With MACE-MPA-0 (machine-learned potential), we obtain for Ru3Ge in Fm-3m (remark: doubtful: the cell is unstable against strain in DFT) an elastic constant C11 of 248.6 GPa, an elastic constant C12 of 298.5 GPa and an elastic constant C44 of 81.51 GPa.
With HSE06+D3, we obtain for hexagonal Ga1 S1 Se1 Tl1 in P63mc (uniaxial strain ∥ [11-20]: +3.6%, transverse dimensions constant) a mean distance to the nearest neighbour of 2.518 Å, a shortest distance from Ga to its first shell of neighbours of 2.394 Å and a longest distance from Ga to its first shell of neighbours of 2.625 Å.